Simulation summary

Compound & Space group & System & Functional & Remark & Result \\
\hline
reaction SiH2Cl* → SiH2* + Cl* on Si-terminated ZrSi2(021) (axes c < a < b) & - & - & harmonic transition-state theory on RPBE//rev-vdW-DF2 & the barrier may be too low, as DFT didn't follow the whole path & log10 of the forward rate constant in s⁻¹ (200 °C) 6.7; log10 of the forward rate constant in s⁻¹ (300 °C) 7.6; log10 of the forward rate constant in s⁻¹ (400 °C) 8.3; log10 of the backward rate constant in s⁻¹ (300 °C, per site at unit coverages) 4.4 \\
heavily doped SiGe (F-43m) with 0.926% substitution of Ge by In ([In] = 2.2×10²⁰ cm⁻³) & - & neutral dopants arranged periodically in an ordered alloy, cell fixed to the undoped r2SCAN cell & DFT (r2SCAN) & not checked against measurements & mean linear lattice strain if the cell were freed 0.076 %; linear lattice strain per dopant density 3.52 Å³; calculated change in the band gap from the dopants' lattice strain alone 0.004 eV \\
bare W(110) & - & reaction aniline → NHPh* + H* (by N-H scission), 1.13 nm² cell, gas at 10 Pa & transition-state theory on optB88-vdW//r2SCAN+rVV10 & r2SCAN+rVV10 missed its lab check on sticking probabilities & Arrhenius activation energy of the reaction from the adsorbed state (250 °C) 0.75 eV; log10 of the rate constant of the reaction from the adsorbed state in s⁻¹ (250 °C) 6.3; log10 of the reverse rate constant in s⁻¹ (250 °C) 2.5; log10 of the reaction probability per collision (250 °C) 0.0 \\
V in place of W in free-standing 2H-WTe2 (monolayer) & - & - & r2SCAN+rVV10 & depends on the cell's size; such values missed their lab check & transition level above valence band (+1/0) -0.23 eV; transition level below conduction band (+1/0) 1.41 eV; transition level relative to the vacuum level (+1/0) -5.11 eV \\
fragmentation of gaseous Si(SiH3)F2⁺ to Si(SiH3)F⁺ and a neutral F atom & - & - & ωB97M-V//ωB97X-D3(BJ) & not checked against measurements & dissociation energy at 0 K 6.13 eV \\
amorphous-phase InGaZnO4 & - & random atom, defect-free & HSE06 ΔSCF on r2SCAN geometries & not checked against measurements; a learned potential made the glass & core-level O 1s binding-energy shift (relative to its element's mean in the defect-free film, mean over the 3 sites where it's bonded to 2 In and 2 Zn) -0.39 eV; core-level O 1s binding-energy shift (relative to its element's mean in the defect-free film, mean over the 3 sites where it's bonded to 3 In and 1 Ga) 0.00 eV; core-level O 1s binding-energy shift (relative to its element's mean in the defect-free film, mean over the 5 sites where it's bonded to 3 In and 1 Zn) -0.11 eV; core-level O 1s binding-energy shift (relative to its element's mean in the defect-free film, mean over the 5 sites where it's bonded to 1 In and 2 Ga) 0.32 eV; core-level O 1s binding-energy shift (relative to its element's mean in the defect-free film, mean over the 3 sites where it's bonded to 1 In, 2 Ga and 1 Zn) 0.43 eV; core-level O 1s binding-energy shift (relative to its element's mean in the defect-free film, mean over the 11 sites where it's bonded to 1 In, 1 Ga and 1 Zn) -0.22 eV \\
gas-phase reaction ZrEt(NMe2)3 → ZrH(NMe2)3 + C2H4 & - & - & PBE0-D3(BJ) & not checked against measurements & reaction enthalpy at 298 K 128.0 kJ/mol; reaction entropy at 298 K and 1 bar 142 J/(mol K) \\
hexagonal TaN & No. 187 & WC-type, (0001)[1-100] shear under a constant hydrostatic pressure of 4 GPa, other stress components relaxed, stress and strain relative to the hydrostatic state & DFT (r2SCAN) & - & true shear stress (at 1.4% shear strain) 3.65 GPa; true shear stress (at 3.5% shear strain) 9.06 GPa; true shear stress (at 7% shear strain) 17.6 GPa; true shear stress (at 10.5% shear strain) 24.9 GPa; true shear stress (at 14% shear strain) 29.7 GPa; true shear stress (at 16.1% shear strain) 30.4 GPa \\
gas-phase reaction ZrF4(PH3) → ZrF4 + PH3 & - & - & a collision-limit estimate on ωB97M-V//PBE0-D3(BJ) & not checked against measurements & log10 of an upper bound on the high-pressure rate constant in s⁻¹ (200 °C) 12.5 \\
Sc substituting for Ga paired with an N vacancy at the 180° domain wall on (10-10) in wurtzite GaN & - & inversion boundary IDB* with zigzag structure, defect charge state +1, located at (0.333, 0.667, 0) and (0.333, 0.667, -0.5) of the paraelectric parent cell, periodic wall area 99 Å² per defect, wall moved without bending & r2SCAN on r2SCAN+rVV10 geometries & not checked against measurements & barrier for the same area of wall without the defect 3.418 eV \\
the gas-phase reaction Hf(CH3O)(MeCp)2(CH3) + SiH3OH → Hf(OSiH3)(MeCp)2(CH3) + CH3OH & - & second reactant: a molecular model of a lone silanol, in its smallest model; surface modeled: silica & PBE0-D3(BJ)//ωB97X-D3(BJ) & not checked against measurements & activation enthalpy at 298 K (from separated reactants, singlet path) -10.2 kJ/mol \\
a-Al2O3 with a surface OH coverage of 7.2 per nm² & - & reaction O-[C3H7Cl2Si]* + MoO2Cl2 → O-MoOCl2(O[C3H7Cl2Si])* at a full inhibitor layer of trichloro(propyl)silane (bound by Si(nPr)Cl3 + H* → SiC3H7Cl2* + HCl; 2.7 per nm²), 1.11 nm² slab cell, gas phase at 10 Pa & transition-state theory on ωB97M-V//r2SCAN+rVV10 & not checked against measurements; an unconfirmed saddle; one patch of a glass that a learned potential made; the slab has a lower form; with estimated vibrations & log10 of the rate constant of the reaction from the adsorbed state in s⁻¹ (400 °C) 2.9 \\
SbOCl3 → SbCl3 + O (gas phase) & - & - & B2GP-PLYP-D3(BJ)//ωB97X-D3(BJ) & not checked against measurements & bond dissociation energy at 0 K 2.28 eV \\
interstitial O2 molecule in amorphous In-Ga-Zn oxide (In:Ga:Zn = 2:1:1) & - & charge 0, as a triplet O2 molecule, with O bonded to In at 2.54 Å, In at 2.57 Å, and O bonded to no metal & DFT (r2SCAN) & a learned potential made the glass & O-O bond length 1.215 Å; highest harmonic wavenumber of the defect's atoms, with the host held 1466 cm-1; mean Bader charge of that O -0.09 e \\
bare Co(0001) & - & surface Co atom (bonded to H and 9 Co; level with the adsorbate-free surface's top heavy atom; one of 2 alike) beside reacted PH3 (split into PH2 (on Co) and H (on Co)), coverage 1.19 per nm² & PBEsol ΔSCF on r2SCAN+rVV10 geometries & its lab check passed, but had no case like this; its calibration, in a metal, may not carry over; other products may be lower; about the mean of a spin-split line & core-level Co 2p3/2 binding energy (from the Fermi level, calibrated to one measured line) 778.19 eV \\
orthorhombic HfO2 & No. 29 & point defect Ta(Hf), ground-state structure at each charge state q & hybrid DFT (HSE06) & not checked against measurements & relaxation volume (charge +1, Fermi level at the valence band top) -3.4 Å³; relaxation volume (charge +1, Fermi level at the conduction band bottom) -2.0 Å³; slope of the formation energy with tensile biaxial strain in the (001) plane (charge +1, Fermi level at the valence band top) 57 meV/%; slope of the formation energy with tensile strain under uniaxial stress along [100] (charge +1, Fermi level at the valence band top) -11 meV/% \\
the gas-phase dissociative electron attachment e⁻ + Sn(CH2SiMe3)Cl3 → SnCl3 + CH2SiMe3⁻ & - & - & B2GP-PLYP-D3(BJ)//ωB97X-D3(BJ) & not checked against measurements & thermochemical threshold energy at 0 K 2.25 eV \\
the gas-phase reaction Mo(CO)3 → Mo(CO)2 + CO & - & - & ωB97M(2)//PBE0-D3(BJ) & this method missed its lab check & bond dissociation enthalpy at 298 K 254.8 kJ/mol \\
Σ9 (771)/(-5-57)[1-10] asymmetric tilt grain boundary in diamond-cubic Si & - & - & DFT (r2SCAN) & a lower structure may exist; may depend on the cell's size & shortest Si-Si distance 2.28 Å \\
α-cristobalite SiO2(101) with 4.9 single silanols per nm² & - & C atom (in a molecule with no bond to the surface; bonded to 3 H and C; C-C 1.51 Å; one of 3 alike) of intact adsorbed Hf(NEtMe)4, coverage 0.61 per nm² & PBEsol ΔSCF on r2SCAN+rVV10 geometries & its lab check passed, but had no case like this; at best metastable, as a reacted form is lower & core-level C 1s binding energy (from the vacuum level of the adsorbate-free surface, calibrated to one measured line) 289.81 eV \\
Zn and Si co-doped wurtzite AlN (16.7% and 16.7% of cation sites, respectively) & - & (0001) film, biaxial strain ε = +2%, one quasi-random cation arrangement in an Al32Zn8Si8N48 cell & DFT (r2SCAN) & not checked against measurements & static permittivity perpendicular to c (at fixed strain) 9.10; static permittivity along c (at fixed strain) 10.05 \\
CsCl-type InPd & - & grain-boundary-free, perfectly rough surfaces (p = 0), orientationally averaged & r2SCAN + a Boltzmann size-effect model & not checked against measurements; its bulk resistivity comes from a calculation that missed its lab check & thin-film resistivity at 295 K (5 nm thick) 19.0 μΩ cm; thin-film resistivity at 295 K (10 nm thick) 14.7 μΩ cm; thin-film resistivity at 295 K (20 nm thick) 12.4 μΩ cm; thin-film resistivity at 295 K (50 nm thick) 11.0 μΩ cm \\
inward diffusion of S at the Ni/Si-terminated NiSi(111) surface & - & axes b < a < c, 1.3 S atoms/nm², from its most stable site on the surface to that up to 2.15 Å deep & RPBE + harmonic transition-state theory on rescaled rev-vdW-DF2 geometries and vibrations & not checked against measurements; rough, as the saddle is mainly a motion of other atoms; the saddle leads to a state with a displaced host atom & log10 of the rate constant in s⁻¹ (200 °C) -33.2; log10 of the rate constant in s⁻¹ (300 °C) -25.3; log10 of the rate constant in s⁻¹ (400 °C) -19.7 \\
an isolated pair of neutral Zn and Tl atoms & - & lowest electronic state found, head-on collision, by centre-of-mass energy & scalar-relativistic MP2 & not checked against measurements; lacks spin-orbit coupling, which matters here & distance of closest approach (at 1 eV) 2.190 Å; distance of closest approach (at 3 eV) 1.964 Å; distance of closest approach (at 10 eV) 1.686 Å; distance of closest approach (at 30 eV) 1.430 Å; distance of closest approach (at 100 eV) 1.157 Å \\
clean (0001) facet of Ru & - & reaction [C6H5N]H* + Ti(NMe2)4 → [C6H5N]Ti(NMe2)3* + HNMe2 (Ti(NMe2)4 = tetrakis(dimethylamido)titanium) at a full inhibitor layer of aniline (bound by aniline → C6H6N* + ½ H2; 1.9 per nm²), 1.57 nm² supercell & r2SCAN+rVV10 & - & reacting H-N distance at the transition state (shorter of two) 1.16 Å; reacting H-N distance at the transition state (longer of two) 1.47 Å; reacting Ti-N distance at the transition state (shorter of two) 2.09 Å; reacting Ti-N distance at the transition state (longer of two) 3.57 Å \\
isolated neutral Cu–Se diatomic system & - & most stable electronic state found, E = 0 for the dissociated atoms & scalar-relativistic ωB97M-V & not checked against measurements & interaction energy (1.2 Å apart) 36.64 eV; interaction energy (1.3 Å apart) 22.00 eV; interaction energy (1.4 Å apart) 12.68 eV; interaction energy (1.5 Å apart) 6.691 eV; interaction energy (1.6 Å apart) 2.845 eV; interaction energy (1.8 Å apart) -1.083 eV \\
thermal ALD of MoSi2 on the Si-terminated (112) face of MoSi2 in its tetragonal structure (MoI4 pulse then SiH3Cl pulse) & - & doses: 10 Pa for 2 s then 100 Pa for 10 s, with 5 s purges & a mean-field microkinetic model on RPBE//rev-vdW-DF2 (worse than guessing on published processes) & this model missed its lab check; growth from the precursor alone may be false; some by-products' volatility is assumed; no growth of MoSi2; that may be false, as this functional puts deposition too far uphill; not yet steady & net Mo growth per cycle (200 °C) 0.0076 atoms/nm²; net Si growth per cycle (200 °C) 0.00 atoms/nm² \\
polar orthorhombic (Pca21) HfO2 with La on 3.12% of the cation sites and F on 1.56% of the anion sites & - & stress-free, one quasi-random Hf31LaO63F cell, uniform polarization reversal through the tetragonal structure & r2SCAN+rVV10 & the tetragonal structure is distorted & volume per cation site (at the transition state) 33.71 Å³; calculated band gap (at the transition state) 5.11 eV \\
amorphous phase of In-Ga-Zn-O with 1:1:2 cation stoichiometry & - & O atom (bonded to 2 Ga and 1 Zn at 1.82 to 1.91 Å), undefected host, quenched structure no. 1 & DFT (r2SCAN) & such values missed their lab check; a learned potential made the glass & quadrupole coupling C_Q of ¹⁷O 5.98 MHz; field-gradient asymmetry η 0.39 \\
the gas-phase protolysis SiBr4 + N2H4 → SiBr3NHNH2 + HBr & - & - & r2SCAN-D4//ωB97X-D3(BJ) & - & reaction enthalpy at 298 K 1.9 kJ/mol \\
amorphous WO3 with 4.1 OH per nm² (a model of tungsten's native oxide) & - & reaction H2 → H* + H*, 1.46 nm² cell & HSE06-D3(BJ)//r2SCAN+rVV10 & not checked against measurements; one patch of a glass that a learned potential made & reaction energy (from the separated reactants to the adsorbed products) 0.90 eV \\
Cu2O(100) with 5.6 bridging OH per nm² (a model of copper's native oxide) & - & bis(2,4-dimethylpentadienyl)ruthenium adsorbed, 1.43 nm² cell & transition-state theory on HSE06-D3(BJ)//r2SCAN+rVV10 & not checked against measurements & Arrhenius activation energy of molecular desorption (250 °C) 1.00 eV; log10 of the rate constant of molecular desorption in s⁻¹ (150 °C) 5.9; log10 of the rate constant of molecular desorption in s⁻¹ (250 °C) 8.2; log10 of the rate constant of molecular desorption in s⁻¹ (350 °C) 9.7; log10 of the rate constant of molecular desorption in s⁻¹ (450 °C) 10.8 \\